DFT results

Within HSEsol, NdPd2Sn2 (I4/mmm) is found to have a computed band gap of 0.00 eV. monoclinic K₂H₂Te (#15) was studied in sX-LDA, where its computed band gap equals 3.51 eV.